First-principles data

When a nearest-neighbor B_C–Ge_Si pair in 4H-silicon carbide (4H polytype, charge 0, spin 1/2, on the hexagonal site of Si and the quasi-cubic site of C, about C1 symmetry, nucleus: C with 3 Si at 1.88 to 1.89 Å and 1 Ge at 1.99 Å, 3.16 Å from the atom with the most spin) is calculated with r2SCAN on HSE06 geometries (remark: in a test radical the isotropic part was over 25% off the all-electron value), the ¹³C isotropic hyperfine parameter a_iso is 22.0 MHz and the ¹³C anisotropic hyperfine parameter b (A∥ = a + 2b) is 12.1 MHz.
We ran DFT-HSE06 on Mg on C's site next to O on C's site in C (Fd-3m) (charge 0, spin 1, about Cs symmetry, nucleus: C with 3 C at 1.49 to 1.50 Å and 1 Mg at 2.43 Å, with the most spin) (remark: the ground state is unsure) and found that its ¹³C isotropic hyperfine parameter a_iso is 72.6 MHz, its ¹³C anisotropic hyperfine parameter b (A∥ = a + 2b) is 38.6 MHz, its Voronoi spin population of the atom is 0.658 electrons, its PAW-sphere s spin population of the atom is 0.034 electrons and its l = 1 component of the spin population in the atom's PAW sphere is 0.420 electrons.